Calculated properties

amorphous InGaZnO4, Ga atom (bonded to 4 O; 3.22 Å from the defect) at an O vacancy holding one H (charge -1; as H on metal; the missing O was bonded to 1 Ga and 2 Zn; nearest metals Ga at 1.7 Å, Zn at 1.9 Å, Zn at 2.1 Å, Ga at 3.2 Å and Ga at 3.6 Å) | DFT (r2SCAN) (remark: not checked against measurements; a learned potential made the glass; it may ionize in a larger cell; metals trap two of the electrons, and in HSE06 such forms are almost never as stable as charge +1; without the cell's charged background, about 0.2 eV higher per unit of positive charge; with the core hole its sign may differ) | initial-state Ga 1s binding-energy shift (relative to its element's mean in the defect-free film): 0.16 eV | initial-state Ga 1s binding-energy shift (relative to the same atom without the defect): -0.08 eV
5-layer stack of MoS2 in AbA BaB CbC BaB AbA stacking, sites lettered from the bottom, anions in capitals | HSE06 on r2SCAN+rVV10 geometries (remark: not checked against measurements) | conduction band minimum relative to the vacuum above (at K): -4.270 eV | share of the conduction band minimum on layer 1 from the bottom: 0.00 % | share of the conduction band minimum on layer 2 from the bottom: 0.00 % | share of the conduction band minimum on layer 3 from the bottom: 100 % | share of the conduction band minimum on layer 4 from the bottom: 0.00 % | share of the conduction band minimum on layer 5 from the bottom: 0.00 %
unimolecular decomposition Hf(NCO)₄⁻ → NCO + Hf(NCO)₃⁻ in vacuum | ωB97M-V//ωB97X-D3(BJ) (remark: not checked against measurements) | dissociation energy at 0 K: 5.31 eV
gas-phase reaction Rh(allyl)(CO)2 + NH3 → Rh(NH2)(CO)2 + propene | transition-state theory on ωB97M(2)//PBE0-D3(BJ) (remark: not checked against measurements; the saddle lies below the separated products; the barrier from the reactants' complex may be much higher) | log10 of the rate per molecule in s⁻¹ under 100 Pa of the co-reactant (200 °C): -7.2 | log10 of the rate per molecule in s⁻¹ under 100 Pa of the co-reactant (300 °C): -5.5 | log10 of the rate per molecule in s⁻¹ under 100 Pa of the co-reactant (400 °C): -4.3